Computed values

rev-vdW-DF2 gives MoHCp(CO)3 adsorbed on Mo(110) precovered with 11.4 H per nm² (A = 1.75 nm²) (remark: it may split as it lands) a longest C-O bond length within the adsorbate of 1.36 Å and a Mo-H bond length within the adsorbate of 2.06 Å.